Computed values

TaNi2Al2Ge (I4/mmm); GGA-PBEsol; S-wave velocity of the polycrystalline material: 2.749 km s⁻¹; ΘD (elastic): 387.9 K
Hf3Co2Zn3 (P-62m), (10-10) surface, 5.8 Å film; GGA-PBEsol; work function φ: 3.87 eV
CdHg3S4 (Pm-3m); GGA-PBEsol; average volume per atom: 20.2 Å³ per atom
Al3As2Sb (Pm), neutral As vacancy defect (v_As) (site 4 of 4), 48-site supercell; LDA (remark: doubtful); total spin magnetic moment of the cell: 0.256 Bohr magnetons; largest local spin magnetic moment μ_spin: 0.067 Bohr magnetons